Formula & System & Functional & Remark & Result \\
\hline
180° ferroelectric domain wall parallel to (100) in the polar orthorhombic (Pca2_1) phase of ZrO$_2$ & under -1% biaxial strain in the plane perpendicular to the polar axis, tetragonal pattern retained, polar layers displaced by ½ unit cell & DFT-PBEsol & not checked against measurements & wall energy 377.6 mJ/m²; barrier for the whole wall to move one step (with oxygen staying in its cation tetrahedron) 3.7 mJ/m²; change in polarization across the wall (with oxygen staying in its cation tetrahedron) 115.4 μC/cm² \\
180° ferroelectric domain wall parallel to (100) in the polar orthorhombic (Pca2_1) phase of HfO$_2$ & with the tetragonal pattern kept and the polar layers in register, under -3% biaxial strain normal to the polar axis & HSE06 on r2SCAN+rVV10 geometries & not checked against measurements & wall energy 292.5 mJ/m²; barrier for the whole wall to move one step (with oxygen staying in its cation tetrahedron) 75.6 mJ/m² \\
180° ferroelectric domain wall parallel to (010) in the polar orthorhombic (Pca2_1) phase of Hf$_{0.5}$Zr$_{0.5}$O$_2$ & with the tetragonal pattern kept and the polar layers in register, cations ordered in planes that alternate along c, at +2% biaxial strain across the polar axis & LDA on r2SCAN+rVV10 geometries & not checked against measurements & wall energy 317.1 mJ/m²; barrier for the whole wall to move one step (with oxygen staying in its cation tetrahedron) 77.5 mJ/m² \\